## a-InGaZnO4 (low density, 5.24 g/cc), O atom (bonded to 1 In and 2 Zn at 1.85 to 2.12 Å), melt-quench model no. 1, without defects
r2SCAN results
remark: such values missed their lab check; a learned potential made the glass
¹⁷O quadrupolar coupling constant C_Q: 4.54 MHz
EFG asymmetry parameter η: 0.55